We ran rev-vdW-DF2 on the reaction Al(CH3)3* → Al(CH3)2* + CH3* on Al/Ir-terminated IrAl(110) precovered with 2.9 PF3 per nm² (1.02 nm² cell) (remark: this method missed its lab check on clean surfaces' barriers; a bond is so stretched that an adsorbate may be little more than its pieces; no saddle, as the path falls straight to the products) and found that its energy of the proposed path's top above the separately adsorbed products is 0.73 eV.